Calculated properties

Sn(NMe2)4 adsorbed on bare Cu(111) (not dissociated, surface concentration 0.67E14 cm-2) was studied in vdW-DF2 (remark: the same calculation in r2SCAN+rVV10 missed its lab check; partly dissociated, with a bond stretched by over 18%; at best metastable, as a reacted form is lower in r2SCAN+rVV10), where its energy of adsorption, negative when adsorption is favorable equals -1.33 eV. RuO4 adsorption on fluorinated β-Ga2O3(010) (2.9 F_t and 8.7 F_br per nm²) (not dissociated, surface concentration 0.73E14 cm-2) was studied in ωB97M-V//r²SCAN+rVV10 (remark: not checked against measurements; the surface is metastable, as it has a lower form), where its energy of adsorption, negative when adsorption is favorable equals -1.06 eV. Within rev-vdW-DF2//r²SCAN+rVV10, Nb(NMe2)5 adsorbed on α-cristobalite SiO2(101) with 4.9 single silanols per nm² (not dissociated, surface concentration 0.61E14 cm-2) (remark: the same calculation in r2SCAN+rVV10 missed its lab check) is found to have an energy of adsorption, negative when adsorption is favorable of -0.80 eV. NMe3 adsorbed on a free monolayer of MoS2 (not dissociated, surface concentration 0.72E14 cm-2) was studied in rev-vdW-DF2//r²SCAN+rVV10 (remark: not checked against measurements), where its energy of adsorption, negative when adsorption is favorable equals -0.47 eV. Within RPBE-D3//r²SCAN+rVV10, the WOCl4/Ge(100) adsorption system, bare p(2×2) substrate with buckled dimers (not dissociated, surface concentration 0.78E14 cm-2) (remark: the same calculation in r2SCAN+rVV10 missed its lab check; at best metastable, as a reacted form is lower in r2SCAN+rVV10) is found to have an energy of adsorption, negative when adsorption is favorable of -1.22 eV. Within RPBE-D3//r²SCAN+rVV10, ZrCp(NMe2)3 adsorbed on AlN(0001), with NH2 on three in four of the top Al atoms and NH3 on the rest (coverage 1.00 per nm², intact) (remark: not checked against measurements; the slab has an unscreened polarization field) is found to have an energy of adsorption, negative when adsorption is favorable of -0.80 eV. Within RPBE-D3//r²SCAN+rVV10, MeOH adsorbed on Si0.5Ge0.5(100)-(2×1), with one Cl on each dimer atom (not dissociated, surface concentration 0.82E14 cm-2) (remark: not checked against measurements; one random arrangement of the alloy) is found to have an energy of adsorption, negative when adsorption is favorable of -0.18 eV. TiI4/Ir(111), clean surface (not dissociated, surface concentration 0.98E14 cm-2) was studied in r²SCAN+rVV10 (remark: this method missed its lab check; partly dissociated, with a bond stretched by over 18%; at best metastable, as a reacted form is lower in r2SCAN+rVV10), where its energy of adsorption, negative when adsorption is favorable equals -4.52 eV.